## InZn2AgTe4 (I-4)
r2SCAN+rVV10 results
modulus of rigidity: 19 GPa
tensile modulus: 50 GPa

## CoKO2 (R-3m), nonmagnetic calculation
r2SCAN+U results
modulus of rigidity: 93.3 GPa
tensile modulus: 231 GPa

## Fe2BiGdO6 (Pm)
HSE06, on the structure from r2SCAN results
ε∞ (HSE06): 5.64

## TiZr2Lu5N8 (C2/m)
DFT-r2SCAN results
bulk modulus B0: 217 GPa

## Al5Au3Lu2 (Cmc2_1)
phonons alone in r2SCAN, at 300 K results
electron MFP at room temperature from r²SCAN: 10.3 nm

## Hf2CN (P6_3/mmc), (10-10) facet
DFT-r2SCAN results
surface energy σ: 2.1 J/m^2

## TaTiSrKO6 (F-43m), temperature: 300, grain: 20
Boltzmann equation in r2SCAN results
isotropic average of the lattice thermal conductivity tensor at room temperature (Boltzmann transport, r2SCAN meta-GGA): 3.02 W/m·K
smallest principal value of the lattice thermal conductivity tensor at room temperature from the Boltzmann transport equation with r²SCAN: 3.02 W/m·K
max-to-min anisotropy ratio of the phonon thermal conductivity at room temperature from r²SCAN BTE calculations: 1.00
average relative linewidth ⟨Γ/ω⟩ at room temperature from the r2SCAN phonon Boltzmann equation: 6.47 %
Wigner coherence term as a fraction of the total lattice thermal conductivity at room temperature (r2SCAN, Boltzmann transport): 32.52 %
r²SCAN κl,avg at room temperature and grain size d = 20 nm: 2.8 W/m·K

## Ti2N2F (I4/mmm)
DFT-r2SCAN results
ΔEf: -2.3 eV/atom

## Ag3Zn5Al3 (P3m1)
DFT-r2SCAN results
bulk modulus B0: 99 GPa

## AuK2P (Cmcm), temperature: 600, bands: hse06, carriers: electrons, doping: 19
strained cells' levels (r2SCAN, without spin-orbit coupling) results
CBM deformation potential E_def: 1.7 eV

## CdAgRbTe2 (Pnma), (012) facet
r2SCAN+rVV10 results
surface energy σ: 0.4 J/m^2

## V3Ta3C (P4/mmm)
DFT-r2SCAN results
density: 11.65 g/cm^3
ΔE vs. competing phases: 178 meV per atom
atomization energy per atom: 6.69 eV/atom
density of states at the Fermi level: 0.91 per eV per atom

## pyrite-type MgSe2
DFT-r2SCAN results
remark: with a line 82% as strong at 246 cm⁻¹
phonon frequency with the largest IR intensity: 233 cm^-1

## Pt3Rb4S5 (P6_3/mcm)
DFT-r2SCAN results
modulus of rigidity: 11 GPa
tensile modulus: 29 GPa

## LuY2ScGa2Sb2O14 (C2/m)
DFT-r2SCAN results
V/N: 12 Å3/atom

## HfW3 (Immm)
DFT-r2SCAN results
ΔEf: 0.1 eV/atom

## Ag2MgGeTe4 (I-4)
DFT-r2SCAN results
density: 5.35 g/cm^3
ΔE vs. competing phases: 4 meV per atom
atomization energy per atom: 2.88 eV/atom

## Hg2PI (I-42d)
DFT-PBEsol results
ΔEf: -0.1 eV/atom

## CsGeH3 (P2_1/m), (110) facet
r2SCAN+rVV10 results
surface energy σ: 0.2 J/m^2

## Cd4MgS5 (I-4)
Boltzmann equation in r2SCAN+rVV10 results
Wigner coherence term as a fraction of the total lattice thermal conductivity at room temperature (r2SCAN, Boltzmann transport): 1.43 %
max-to-min anisotropy ratio of the phonon thermal conductivity at room temperature from r²SCAN BTE calculations: 1.26
smallest principal value of the lattice thermal conductivity tensor at room temperature from the Boltzmann transport equation with r²SCAN: 5.81 W/m·K
average frequency-normalised phonon broadening at room temperature from r2SCAN including dispersion interactions: 1.2 %
isotropic average of the lattice thermal conductivity tensor at room temperature (Boltzmann transport, r2SCAN meta-GGA): 6.81 W/m·K

## CaCo3Ti4O12 (R3)
r2SCAN+U results
theoretical smallest direct band-gap energy Eg,dir: 2.50 eV

## InCuK2Sb2 (Ibam)
r2SCAN+rVV10 results
ΔEf: -0.4 eV/atom

## Zn2PI (Pna2_1), bands: hse06, direction: fastest, kelvin: 300, field: 100, length: 50
ensemble Monte Carlo (on r2SCAN's valleys corrected by HSE06) results
MC-simulated electron mobility μn along the applied field: 270 cm²/Vs

## Mg2BN2Cl (R-3m)
DFT-r2SCAN results
modulus of rigidity: 35 GPa
tensile modulus: 91 GPa

## YSbCl6 (R-3)
r2SCAN+rVV10 results
V/N: 27 Å3/atom

## LaSr2 (P4/nmm), (110) facet
DFT-r2SCAN results
surface energy σ: 0.4 J/m^2

## ThMn3CoP12 (R-3), double counting: fixed, bands: r2scan, kelvin: 600
r2SCAN+DMFT at 600 K with a fixed double counting, paramagnetic, with an assumed rate for phonons results
DMFT resistivity at 600 K: 246 uOhm cm

## CrLu2SbO7 (P4_122)
r2SCAN+U results
density: 8.20 g/cm^3
ΔE vs. competing phases: -20 meV per atom

## Cr2Ti3Ge3 (P6_3/mcm)
DFT-PBEsol results
upshift of the highest-wavenumber Raman line at 1% compressive linear strain: 15.2 cm^-1

## Mo2V2LiNaO12 (P-1)
DD-r2SCANH with spin-orbit coupling results
DD-r2SCANH minimum direct gap minus fundamental gap: 0.00 eV

## Cd2CaSb2 (P-3m1), temperature: 600, bands: hse06, carriers: holes, doping: 19
phonons at Γ and the response to a field (r2SCAN+rVV10) results
εs (AMSET input): 21.9
effective phonon energy for polar optical scattering: 22 meV

## Sc4MgLi2Ge2Si6O24 (P-1)
DFT-r2SCAN results
theoretical Eg: 5.1 eV